With DFT (LDA), we obtain for VTi3C4 [I4/mmm] a volume of 9.4 Å³ per atom.
Calculations on Hf2RhAu3 [P4mm] (+0.5% uniaxial strain along [110]) with hybrid DFT (HSE06) yield a calculated band gap of 0.00 eV.
Calculations on Sc4PAs3 [Cmmm] (+1.5% uniaxial strain along [010]) with DFT (r2SCAN) yield a lowest optical phonon at the zone centre (negative if imaginary) of 116.9 cm⁻¹.
With DFT-PBEsol, we obtain for RbGaPH [P6_3mc] a shear modulus (Hill average) of 26.79 GPa, a Young's modulus (Hill average) of 65.69 GPa, an elastic constant C11 of 89.16 GPa, an elastic constant C12 of 32.15 GPa and an elastic constant C13 of 19.43 GPa.
Calculations on Sn2SiGe3 [Cm] with DFT (LDA) (remark: without LO-TO splitting) yield a top optical phonon of 380 cm⁻¹.
With WC, we obtain for Zn4SnGeO8 [F-43m] a calculated band gap of 1.09 eV.
With PET-OMat-S (machine-learned potential), we obtain for LiVPtZn [F-43m] a shear modulus (Hill average) of 58.05 GPa, a Young's modulus (Hill average) of 154.8 GPa, an elastic constant C11 of 189.4 GPa, an elastic constant C12 of 137.3 GPa, an elastic constant C44 of 98.43 GPa and a Poisson's ratio (Hill average) of 0.333.
With DFT-PBEsol, we obtain for Sr2RuInO6 [Fm-3m] (remark: not the ground state; without LO-TO splitting) a top optical phonon of 818 cm⁻¹.
Calculations on orthorhombic ZrMo2O8 (-1% uniaxial strain along [010]) with DFT (r2SCAN) yield a calculated smallest direct gap of 3.749 eV.
Calculations on PbSiGe6 [I-4] with DFT (r2SCAN) yield a lowest optical phonon at the zone centre (negative if imaginary) of 63.72 cm⁻¹.
With DFT (LDA), we obtain for Rb2NbF4 [I4/mmm] a volume of 17.0 Å³ per atom.
Calculations on Mg4ZnS5 [R3m] with SevenNet-l3i5 (machine-learned potential) yield a volume of 22.5 Å³ per atom.